Computed values

With AM05, we obtain for Ru₂Si (space group P6̄2m) a V/N of 13 A^3/atom. With rev-vdW-DF2, we obtain for ordered Ir₂Ge₀.₅Si₀.₅ (space group P4/mmm) a V/N of 15 A^3/atom. Calculations on ZnSr₂O₃ (space group Pnma) with GGA-PBEsol yield a V/N of 14 A^3/atom. Calculations on ordered BaHf₀.₅Ti₀.₅RhP₂ (space group C222) with HSE yield a V/N of 21 A^3/atom. With r2SCAN+SOC, we obtain for SrNa₄P₂ (space group R3̄m) a V/N of 24 A^3/atom. Calculations on zinc-blende cobalt mononitride (at 6 GPa) with HSE yield a V/N of 9 A^3/atom. Calculations on K4Pt2S2TeSe (space group Cm) with GGA-PBEsol yield a V/N of 26 A^3/atom. With PET-OMAD-S (machine-learned potential), we obtain for PbGeP₂ (space group I4̄2d) a V/N of 23 A^3/atom.